At the DFT-r2SCAN level, B2 CoGa (space group Pm-3m) shows a wavenumber shift per unit pressure of the highest-lying mode of 2.9 cm-1/GPa, a Grüneisen parameter γi of the highest-wavenumber mode of 2.16, a smallest Gruneisen parameter of phonon modes at 50 cm-1 and above of 2.16 and a bulk modulus (K) of 183 GPa.
At the DFT-r2SCAN level, LaNi (space group #63) shows a temperature coefficient of resistance (TCR) at 300 K of 0.34 % per K, a resistivity ρ at T = 77 K of 9.4 uOhm cm, a ρ_wire (8 nm, 300 K, best of three axes) of 38 uOhm cm, a current-weighted electron mean free path at 300 K of 2.9 nm, a τ_Drude (300 K) of 5.6 fs and an electronic thermal conductivity from the Wiedemann–Franz law at 300 K of 17 W/mK.